DFT results

Ca$_2$AuP (R3m) by PBEsol => elastic constant C33 60.29 GPa, elastic constant C44 20.23 GPa, Poisson's ratio (Hill average) 0.305, longitudinal speed of sound in a polycrystal 3.697 km/s, transverse speed of sound in a polycrystal 1.960 km/s, elastic Debye temperature 220.3 K
Zr$_3$S$_2$SeTe$_3$ (R3) by rVV10 => elastic constant C33 41.11 GPa, elastic constant C44 10.50 GPa, Poisson's ratio (Hill average) 0.249
LuSc$_3$N$_4$ (P-6m2) by PBEsol => elastic constant C33 373.8 GPa, elastic constant C44 127.7 GPa, Poisson's ratio (Hill average) 0.319
In$_2$AlNAs$_2$ (P3m1) by HSEsol => elastic constant C33 170.5 GPa, elastic constant C44 29.31 GPa, Poisson's ratio (Hill average) 0.325, Vickers hardness (empirical estimate) 4.958 GPa, longitudinal speed of sound in a polycrystal 4.810 km/s, transverse speed of sound in a polycrystal 2.447 km/s
Ir2In3 (P-3m1) by HSE06 => elastic constant C33 279.0 GPa, elastic constant C44 50.88 GPa, Poisson's ratio (Hill average) 0.333, longitudinal speed of sound in a polycrystal 4.261 km/s, transverse speed of sound in a polycrystal 2.134 km/s, elastic Debye temperature 265.6 K
RhAlF6 (R-3) by PBEsol => elastic constant C33 129.1 GPa, elastic constant C44 77.13 GPa, Poisson's ratio (Hill average) 0.137, longitudinal speed of sound in a polycrystal 4.985 km/s, transverse speed of sound in a polycrystal 3.234 km/s, elastic Debye temperature 471.4 K
V$_4$CN (P-3m1) by PBEsol => elastic constant C33 471.4 GPa, elastic constant C44 95.52 GPa, Drude plasma energy (mean over directions) 4.111 eV, Drude plasma energy (in the basal plane) 4.029 eV, Drude plasma energy (along c) 4.270 eV, resistivity times mean free path, ρλ (mean over directions) 10.67 10⁻¹⁶ Ω m²
Y3Sc2GaN6 (P4/mmm) by HSE12 => elastic constant C33 363.7 GPa, elastic constant C44 147.5 GPa, Poisson's ratio (Hill average) 0.206, longitudinal speed of sound in a polycrystal 8.243 km/s, transverse speed of sound in a polycrystal 5.017 km/s, elastic Debye temperature 705.8 K
ScInW$_2$O$_8$ (P-3m1) by PBEsol => elastic constant C33 37.30 GPa, elastic constant C44 12.40 GPa, Poisson's ratio (Hill average) 0.297, longitudinal speed of sound in a polycrystal 3.440 km/s, transverse speed of sound in a polycrystal 1.847 km/s, elastic Debye temperature 235.2 K
Zr$_4$CdGa (I422) by HSE06 => elastic constant C33 137.8 GPa, elastic constant C44 51.82 GPa, Poisson's ratio (Hill average) 0.308, longitudinal speed of sound in a polycrystal 4.832 km/s, transverse speed of sound in a polycrystal 2.543 km/s, elastic Debye temperature 304.7 K
Ba2ZrHfO6 (P4/mmm) by PBEsol => elastic constant C33 338.3 GPa, elastic constant C44 89.80 GPa, Poisson's ratio (Hill average) 0.245, longitudinal speed of sound in a polycrystal 6.452 km/s, transverse speed of sound in a polycrystal 3.748 km/s, elastic Debye temperature 508.4 K
VNi$_6$In (P4/mmm) by PBEsol => elastic constant C33 291.8 GPa, elastic constant C44 122.2 GPa, Poisson's ratio (Hill average) 0.292, longitudinal speed of sound in a polycrystal 6.046 km/s, transverse speed of sound in a polycrystal 3.277 km/s, elastic Debye temperature 481.3 K
Cs2KRbSe2 (P-4m2) by HSE03+SOC => elastic constant C33 24.33 GPa, elastic constant C44 3.94 GPa, Poisson's ratio (Hill average) 0.332, longitudinal speed of sound in a polycrystal 2.520 km/s, transverse speed of sound in a polycrystal 1.263 km/s, elastic Debye temperature 117.7 K
TiTaZn$_4$ (P4/mmm) by PBEsol => elastic constant C33 173.7 GPa, elastic constant C44 110.6 GPa, Drude plasma energy (mean over directions) 4.870 eV, Drude plasma energy (in the basal plane) 5.497 eV, Drude plasma energy (along c) 3.273 eV, resistivity times mean free path, ρλ (mean over directions) 12.38 10⁻¹⁶ Ω m²
HfNi$_6$Al (P4/mmm) by PBEsol => elastic constant C33 270.8 GPa, elastic constant C44 134.3 GPa, Poisson's ratio (Hill average) 0.301, longitudinal speed of sound in a polycrystal 5.744 km/s, transverse speed of sound in a polycrystal 3.067 km/s, elastic Debye temperature 449.8 K
Zr3TiIn2C2 (P3m1) by PBEsol => elastic constant C33 237.0 GPa, elastic constant C44 81.95 GPa, Poisson's ratio (Hill average) 0.214, longitudinal speed of sound in a polycrystal 6.009 km/s, transverse speed of sound in a polycrystal 3.625 km/s, elastic Debye temperature 462.9 K
Ir5ZnAl4 (P4/mmm) by PBEsol => elastic constant C33 398.0 GPa, elastic constant C44 138.9 GPa, Poisson's ratio (Hill average) 0.275, longitudinal speed of sound in a polycrystal 5.446 km/s, transverse speed of sound in a polycrystal 3.036 km/s, elastic Debye temperature 424.4 K
CsYIn2Cl6 (R3) by PBEsol => elastic constant C33 12.85 GPa, elastic constant C44 4.76 GPa, Poisson's ratio (Hill average) 0.431, longitudinal speed of sound in a polycrystal 2.287 km/s, transverse speed of sound in a polycrystal 0.797 km/s, elastic Debye temperature 82.55 K
Ti$_6$Al$_2$C (P4/mmm) by HSE06 => elastic constant C33 214.0 GPa, elastic constant C44 101.8 GPa, Poisson's ratio (Hill average) 0.235, longitudinal speed of sound in a polycrystal 7.920 km/s, transverse speed of sound in a polycrystal 4.659 km/s, elastic Debye temperature 619.7 K
LaPtBiO6 (P312) by LDA => elastic constant C33 146.0 GPa, elastic constant C44 62.35 GPa, Poisson's ratio (Hill average) 0.343, longitudinal speed of sound in a polycrystal 4.986 km/s, transverse speed of sound in a polycrystal 2.439 km/s, elastic Debye temperature 337.6 K
CaNiSi (P4/nmm) by PBEsol => elastic constant C33 86.33 GPa, elastic constant C44 40.52 GPa, Poisson's ratio (Hill average) 0.246, longitudinal speed of sound in a polycrystal 5.618 km/s, transverse speed of sound in a polycrystal 3.260 km/s, elastic Debye temperature 411.1 K
B$_2$AsP (P-4m2) by r2SCAN => elastic constant C33 324.8 GPa, elastic constant C44 175.2 GPa, Poisson's ratio (Hill average) 0.128, Vickers hardness (empirical estimate) 23.30 GPa, longitudinal speed of sound in a polycrystal 9.293 km/s, transverse speed of sound in a polycrystal 6.068 km/s
HfPdGa (P-6m2) by PBEsol => elastic constant C33 174.4 GPa, elastic constant C44 52.40 GPa, Drude plasma energy (mean over directions) 5.208 eV, Drude plasma energy (in the basal plane) 3.745 eV, Drude plasma energy (along c) 7.302 eV, resistivity times mean free path, ρλ (mean over directions) 9.892 10⁻¹⁶ Ω m²
BaInAlGe$_2$ (P3m1) by PBEsol => elastic constant C33 88.26 GPa, elastic constant C44 18.27 GPa, Poisson's ratio (Hill average) 0.286, longitudinal speed of sound in a polycrystal 3.958 km/s, transverse speed of sound in a polycrystal 2.166 km/s, elastic Debye temperature 242.6 K
AgCuCl$_6$ (P312) by PBEsol => elastic constant C33 64.99 GPa, elastic constant C44 13.85 GPa, Poisson's ratio (Hill average) 0.369, longitudinal speed of sound in a polycrystal 3.804 km/s, transverse speed of sound in a polycrystal 1.734 km/s, elastic Debye temperature 212.8 K
InGa3PSb3 (P3m1) by PBEsol => elastic constant C33 115.5 GPa, elastic constant C44 23.53 GPa, Poisson's ratio (Hill average) 0.277, Vickers hardness (empirical estimate) 4.158 GPa, longitudinal speed of sound in a polycrystal 4.074 km/s, transverse speed of sound in a polycrystal 2.263 km/s
Ti$_2$AgPtGa$_2$ (P-6m2) by PBEsol => elastic constant C33 210.9 GPa, elastic constant C44 42.34 GPa, Drude plasma energy (mean over directions) 4.635 eV, Drude plasma energy (in the basal plane) 2.995 eV, Drude plasma energy (along c) 6.819 eV, resistivity times mean free path, ρλ (mean over directions) 9.615 10⁻¹⁶ Ω m²
Zr4NiCu (P4/mmm) by PBEsol => elastic constant C33 164.2 GPa, elastic constant C44 60.67 GPa, Poisson's ratio (Hill average) 0.326, longitudinal speed of sound in a polycrystal 5.079 km/s, transverse speed of sound in a polycrystal 2.583 km/s, elastic Debye temperature 326.9 K
VMo$_2$AlC$_2$ (P6$_3$/mmc) by PBEsol => elastic constant C33 410.1 GPa, elastic constant C44 139.7 GPa, Poisson's ratio (Hill average) 0.255, longitudinal speed of sound in a polycrystal 7.815 km/s, transverse speed of sound in a polycrystal 4.481 km/s, elastic Debye temperature 655.1 K
V$_5$MoN$_6$ (P-62m) by PBEsol => elastic constant C33 935.6 GPa, elastic constant C44 278.4 GPa, Poisson's ratio (Hill average) 0.188, longitudinal speed of sound in a polycrystal 10.36 km/s, transverse speed of sound in a polycrystal 6.420 km/s, elastic Debye temperature 1029 K
YScAg$_2$Ge$_2$ (P3m1) by HSE06 => elastic constant C33 135.8 GPa, elastic constant C44 56.83 GPa, Poisson's ratio (Hill average) 0.262, longitudinal speed of sound in a polycrystal 4.807 km/s, transverse speed of sound in a polycrystal 2.731 km/s, elastic Debye temperature 333.3 K
LiCaScF$_6$ (P3) by r2SCAN => elastic constant C33 149.1 GPa, elastic constant C44 62.46 GPa, Poisson's ratio (Hill average) 0.296, longitudinal speed of sound in a polycrystal 6.605 km/s, transverse speed of sound in a polycrystal 3.557 km/s, elastic Debye temperature 539.1 K